Computed values

| crystal | space group | case | method | remark | energy difference E − E(ferromagnetic start) [meV per Fe atom] |
|---|---|---|---|---|---|
| Bi2 Fe1 | I4/mcm | ↑↑↓↓ spin order | rev-vdW-DF2 | doubtful | 106.4 |
| Fe1 Ga1 Mo1 | Imm2 | 120° magnetic spiral | optB86b-vdW | doubtful: it includes the strain energy of another functional's geometry | 0.004 |